Computed values

r2SCAN meta-GGA gives Cr₈Ru (I4/mmm, #139) a logarithmic volume derivative of the magnetic moment of 1.75 and a bulk modulus B of 128 GPa.
r2SCAN meta-GGA predicts that Co₃Gd₂Zn₁₄ (R-3m, #166) has a logarithmic volume derivative of the magnetic moment of 0.34 and a bulk modulus B of 101 GPa.
r2SCAN meta-GGA gives CoNiZn₂ (I4/mmm, #139) a logarithmic volume derivative of the magnetic moment of 0.73 and a bulk modulus B of 152 GPa.
r2SCAN+U predicts that SrLaNiO4 (Cmcm) has a logarithmic volume derivative of the magnetic moment of 1.35 and a bulk modulus B of 147 GPa.
r2SCAN meta-GGA predicts that Co₄Pt₃ (I4/mmm, #139) has a logarithmic volume derivative of the magnetic moment of 0.44 and a bulk modulus B of 226 GPa.
r2SCAN+rVV10 predicts that MnPt₃Se₈ (R-3m, #166) has a logarithmic volume derivative of the magnetic moment of 0.23 and a bulk modulus B of 30.1 GPa.
r2SCAN meta-GGA gives Sc2MnGa5 (I4/mmm) a logarithmic volume derivative of the magnetic moment of 0.40 and a bulk modulus B of 86.4 GPa.
r2SCAN meta-GGA gives Ti4CoPd (P4/mmm) a logarithmic volume derivative of the magnetic moment of 2.17 and a bulk modulus B of 146 GPa.
r2SCAN meta-GGA predicts that Al₄MnPt₂ (R-3m, #166) has a logarithmic volume derivative of the magnetic moment of 0.68 and a bulk modulus B of 150 GPa.
r2SCAN meta-GGA predicts that Ga₄V₂Zr (I4/mmm, #139) has a logarithmic volume derivative of the magnetic moment of 2.75 and a bulk modulus B of 124 GPa.
r2SCAN meta-GGA predicts that CoLa₃Ru (P2₁/m, #11) has a logarithmic volume derivative of the magnetic moment of 1.07 and a bulk modulus B of 47.8 GPa.
r2SCAN meta-GGA predicts that Au₃Ni (P4/mmm, #123) has a logarithmic volume derivative of the magnetic moment of 3.70 and a bulk modulus B of 161 GPa.
r2SCAN meta-GGA predicts that CeIr₃ (R-3m, #166) has a logarithmic volume derivative of the magnetic moment of 9.25 and a bulk modulus B of 226 GPa.
r2SCAN+U predicts that As₃Co₈O₁₆ (C2/m, #12) has a logarithmic volume derivative of the magnetic moment of 0.13 and a bulk modulus B of 135 GPa.
r2SCAN+rVV10 predicts that AsBa₃S (P2₁/m, #11) has a logarithmic volume derivative of the magnetic moment of 0.40 and a bulk modulus B of 30.5 GPa.
r2SCAN meta-GGA gives AgF₂MnSe (P4/mmm, #123) a logarithmic volume derivative of the magnetic moment of 0.39 and a bulk modulus B of 58.8 GPa.
r2SCAN+U predicts that Bi₂FeO₆Y (R3, #146) has a logarithmic volume derivative of the magnetic moment of 0.03 and a bulk modulus B of 74.4 GPa.
r2SCAN+rVV10 predicts that Rb4MnS4 (P42/nmc) has a logarithmic volume derivative of the magnetic moment of 0.22 and a bulk modulus B of 22.7 GPa.
r2SCAN meta-GGA predicts that BaGa₂IrMg (P4/mmm, #123) has a logarithmic volume derivative of the magnetic moment of 3.63 and a bulk modulus B of 73.5 GPa.
r2SCAN meta-GGA gives Ir₂RhY₃ (P4/mmm, #123) a logarithmic volume derivative of the magnetic moment of 5.39 and a bulk modulus B of 130 GPa.
r2SCAN meta-GGA predicts that CMnY₂Zn (P4/mmm, #123) has a logarithmic volume derivative of the magnetic moment of 0.81 and a bulk modulus B of 87.0 GPa.
r2SCAN meta-GGA gives Hf6InSn (Pm-3) a logarithmic volume derivative of the magnetic moment of -0.77 and a bulk modulus B of 113 GPa.
r2SCAN meta-GGA gives B₂Co₅InMg₂ (P4/mbm, #127) a logarithmic volume derivative of the magnetic moment of 3.72 and a bulk modulus B of 148 GPa.
r2SCAN meta-GGA predicts that CrMn₂V (P4/mmm, #123) has a logarithmic volume derivative of the magnetic moment of 0.99 and a bulk modulus B of 95.5 GPa.